Simulation summary

1. amorphous Si₃N₄, surface groups: 4.3 NH₂/nm² + 4.3 NH/nm², bis(cyclopentadienyl)dimethylhafnium adsorbed on a full inhibitor layer of acetic acid (bound by AcOH + NH2* → C2H3O2* + NH3; 4.3 per nm²), less one molecule per cell,, 1.16 nm² supercell, gas pressure 10 Pa: transition-state theory on optB88-vdW//r2SCAN+rVV10 (remark: not checked against measurements; one patch of a glass that a learned potential made; the slab has a lower form; with estimated vibrations) log10(θ) at adsorption-desorption equilibrium for the intact molecule, 250 °C, reactions ignored -3.9